Calculated properties

- conversion of adsorbed CH3CH2I to adsorbed C2H5 plus adsorbed iodine on Ru(0001) covered beforehand by 1.3 COD per nm², 1.59 nm² cell, cod: 1,5-cyclooctadiene: RPBE//rev-vdW-DF2 (remark: the clean surface's cell may differ in width; further bonds break past the saddle) energy of the transition state less that on the clean surface, both relative to the gas 0.28 eV